[r2SCAN meta-GGA] Ti₂CrF₉ (space group No. 164) (remark: the magnetic order is undecided): maximum magnetic moment on an individual atom = 2.34 μ_B, saturation magnetic polarisation Js = 0.07 T
[r2SCAN+U] Ni₃As₂O₈(1 3 0) slab (space group No. 64) (remark: with the NH3 split): cation-site NH₃ adsorption energy = -2.32 eV
[r2SCAN meta-GGA] Sn₇RhBa₂₄O₄₀(1 0 1) slab (space group No. 82) (remark: may be polar): E_surf = 0.8 J/m²
[r2SCAN meta-GGA] HfCl (space group No. 225): cell volume per atom = 18 Å³/atom